| formula | symmetry | case | theory | D(E) averaged from about 0.2 eV below to about 0.2 eV above E$_F$ [states/eV per atom] |
|---|---|---|---|---|
| α-NiS | P63/mmc | (10-10) surface, 6.0 Å film | PBE | 0.647 |